Simulation summary

CH3N(CH3)CH2CHCH2 adsorbed on Al/Cu-terminated θ-CuAl2(101) | rev-vdW-DF2 | shortest C–Al bond length between adsorbate and surface 2.03 Å | shortest C–Cu bond length between adsorbate and surface 2.02 Å | shortest N–Al bond length between adsorbate and surface 2.09 Å | length of the longest C-C bond within the adsorbed species 1.52 Å | length of the longest C-N bond within the adsorbed species 1.50 Å
CH2CHC* on Al/Cu-terminated η2-CuAl(001), Miller indices in the b < c < a setting | rev-vdW-DF2 | shortest C–Al bond length between adsorbate and surface 1.92 Å | shortest C–Cu bond length between adsorbate and surface 2.06 Å | length of the longest C-C bond within the adsorbed species 1.51 Å | length of the longest C-H bond within the adsorbed species 1.11 Å
c-[CCHCHCHCH] adsorbed on Ni2Al3(10-11) with Al termination | rev-vdW-DF2 | shortest C–Al bond length between adsorbate and surface 1.99 Å | length of the longest C-C bond within the adsorbed species 1.45 Å | length of the longest C-H bond within the adsorbed species 1.10 Å